With scalar-relativistic r2SCAN, we obtain for the Os–Ir pair (neutral atoms, isolated) (lowest electronic state found, classical scattering by the repulsive part of the potential, Ir striking Os at rest, by laboratory energy) (remark: not checked against measurements) a nuclear stopping cross-section ε_n at an incident energy of 201 eV of 521 eV Å², a nuclear stopping cross-section ε_n at an incident energy of 603 eV of 1090 eV Å², a nuclear stopping cross-section ε_n at an incident energy of 2010 eV of 2220 eV Å² and a nuclear stopping cross-section ε_n at an incident energy of 6031 eV of 3940 eV Å².